DFT results

At the ωB97X-D3(BJ) level, the transition state for the gas-phase ligand-exchange reaction RhHCl2 + SiH4 → RhH2Cl + SiH3Cl (triplet path) shows a length of the Rh-Cl bond being cleaved of 2.42 Å, a MBO of the breaking Rh–Cl bond of 0.56, a length of the Si-H bond being cleaved of 1.70 Å, a MBO of the breaking Si–H bond of 0.49, a forming Rh–H bond length of 1.77 Å and a Rh–H Mayer bond order (forming bond) of 0.43.